Formula, Space group, Case, Method, Result
NiAu2Zn, P4/mmm, "neutral Ni-on-Au antisite defect, 32-atom host supercell", N12, density of states within about 0.4 eV of the Fermi energy 0.503 states/eV per atom
NiCu3Al6, P3m1, -, MS2, density of states within about 0.4 eV of the Fermi energy 0.246 states/eV per atom
Si11C, P-4m2, "neutral Cu interstitial, 48-atom cell", LDA, density of states within about 0.4 eV of the Fermi energy 0.114 states/eV per atom
Sc4CoPd2Zn, R-3m, "neutral Co vacancy, 32-atom cell", PBEsol, density of states within about 0.4 eV of the Fermi energy 0.740 states/eV per atom
Y2BiO2, I4/mmm, "Al substituting for Bi, 1 in 5", MS-B86bl, density of states within about 0.4 eV of the Fermi energy 0.225 states/eV per atom
WAl4, Cm, -, SCAN, density of states within about 0.4 eV of the Fermi energy 0.314 states/eV per atom
ordered Hf2.5Zr0.5CN2, P-3m1, "neutral Hf vacancy (site 1 of 3), 36-atom host supercell", r²SCAN-L, density of states within about 0.4 eV of the Fermi energy 0.189 states/eV per atom
NiCu5Al4, P3m1, "In substituting for Al (site 2 of 4), 25% In", PBEsol, density of states within about 0.4 eV of the Fermi energy 0.522 states/eV per atom; spin polarization near EF -8.50 %